First-principles data

compound	symmetry	case	functional	remark	ΔEf [eV]
Ni₄GeSi	P4mm	neutral Si vacancy, 24-atom cell, from the pure elements	TM	doubtful: it includes the strain energy of another functional's geometry	3.7